Simulation summary

crystal	system	method	shortest bond length between an S atom of the adsorbate and an Cu atom of the surface [Å]
H2S/Cu(100), clean surface	adsorbed without dissociation, 0.99/nm²	vdW-DF2	2.60